Computed values

Compound	Symmetry	System	Functional	Remark	C<sub>Q</sub>(⁹¹Zr) [MHz]
monoclinic ZrO2	P21/c	Nb on Zr's site next to interstitial F, charge -1, spin 1/2, about C1 symmetry, nucleus: Zr with 7 O at 2.06 to 2.24 Å, 3.42 Å from the atom with the most spin	DD-PBE0 on HSE06 geometries	not checked against measurements	-25.9